Computed values

With MACE-MPA-0 (machine-learned potential), we obtain for BaHfO6SrZr [Pmmm] (remark: doubtful: the cell and its end members may not have kept one structure) an energy of mixing from Ba2HfZrO6 and Sr2HfZrO6 in the P4/mmm structure of 1.808 meV/atom.